Al8SbAs7 (F-43m), Se_As, ordered alloy, 24g site, 4 Al neighbours at a mean 2.47 Å; DD-RSH-CAM; minimum Se–Al interatomic distance in charge state +1 2.54 Å; selenium displacement from the lattice site in the +1 charge state 0.01 Å